Computed values

DFT-r2SCAN gives Ru2ZnSi2 in P4/mbm a maximum ρλ over the transport axes of 13.5 ×10⁻¹⁶ Ω m². r2SCAN+rVV10 gives BaS2 in I4/mcm a first-neighbor distance r(S–S) of 2.11 angstrom and a Ba–S nearest-neighbor distance of 3.25 angstrom. DFT-HSE06 gives NbBa3As4 in Pnma a theoretical VBM–CBM gap of 0.0 eV. DFT-r2SCAN gives NbTl2OCl5 in I4mm a r²SCAN energy gap without spin-orbit interaction of 2.16 eV. DFT-r2SCAN gives Zn4PtMg in F-43m a real part of the dielectric constant at a wavelength of 633 nm of 18 and an imaginary part of the dielectric function at 633 nm of 32. DFT-r2SCAN gives ZnRh3Y3 in Cmcm an unscreened free-carrier plasma energy ħω_p of 3.08 eV, a smallest principal value of unscreened ħω_p of 2.75 eV, a lowest-energy plasmon of 12.27 eV, a Q_LSP (−ε′/ε″) at 633 nm of 0.05, a solar absorptance of an opaque sample of 44 % and a visible light transmittance of a 10 nm film of 27 %. DFT-r2SCAN predicts that Pt6TiZr in P6_3/mmc has a first-neighbor distance r(Pt–Pt) of 2.75 angstrom, a Ti–Pt nearest-neighbor distance of 2.81 angstrom and a Zr–Pt nearest-neighbor distance of 2.81 angstrom. DFT-r2SCAN gives Ir6La4O19 in I23 an electron effective mass m* of 2.10 mₑ. r2SCAN+U+rVV10 predicts that VCs2Cl3F in Immm has a V–F nearest-neighbor distance of 2.13 angstrom, a V–Cl nearest-neighbor distance of 2.52 angstrom and a Cs–Cl nearest-neighbor distance of 3.33 angstrom. DFT-r2SCAN predicts that Ru3Ta2Mg in P4/mmm has an imaginary part of the dielectric constant due to interband transitions at 3 eV of 26 and an imaginary part of the dielectric constant due to interband transitions at 5 eV of 13. DFT-r2SCAN gives GaMg3Sr4 in P4/mmm a volume-normalised absorption cross-section of a small spherical particle in water over 400–700 nm of 35 μm²/μm³ and a volume-normalised absorption cross-section of a small spherical particle in water over 700–1350 nm of 8.4 μm²/μm³. DFT-r2SCAN predicts that RhZnCa2O6 in C2/m has a bulk modulus divided by modulus of rigidity of 3.05, a longitudinal acoustic velocity of 6.56 km s⁻¹, a vt of 3.13 km s⁻¹, an average elastic wave velocity vm of 3.52 km s⁻¹, a T_Debye of 465 K and a minimum lattice thermal conductivity of 1.4 W/(m·K).